First-principles data

When an Er-on-Mo antisite (Er_{Mo}) in ErMoO4Cl (C2/m, #12) (at the chemical potential limit most favorable to the defect) is calculated with r2SCAN with HSE06 band edges, the formation energy with Fermi level at valence band top (charge +1) is 5.93 eV, the formation energy with Fermi level at valence band top (charge 0) is 6.42 eV, the formation energy with Fermi level at valence band top (charge -2) is 10.24 eV and the formation energy with Fermi level at valence band top (charge -3) is 12.40 eV.
We ran r2SCAN+rVV10 with HSE06 band edges on an interstitial H atom (H_{i}) in indium antimonide-I (at the chemical potential limit most favorable to the defect) and found that its formation energy with Fermi level at valence band top (charge +1) is 1.45 eV, its formation energy with Fermi level at valence band top (charge 0) is 1.81 eV and its formation energy with Fermi level at valence band top (charge -1) is 2.48 eV.
We ran r2SCAN with HSE06 band edges on substitutional N on the Te site (N_{Te}) in PtSnTe (Pca21, #29) (at the chemical potential limit most favorable to the defect) (remark: further charges may be stable) and found that its formation energy with Fermi level at valence band top (charge +1) is 5.04 eV and its formation energy with Fermi level at valence band top (charge -1) is 5.11 eV.
We ran r2SCAN+rVV10 with HSE06 band edges on substitutional La on the Ca site (La_{Ca}) in NaCl-type calcium selenide (at the chemical potential limit most favorable to the defect) and found that its formation energy with Fermi level at valence band top (charge +1) is -2.10 eV and its formation energy with Fermi level at valence band top (charge 0) is 0.82 eV.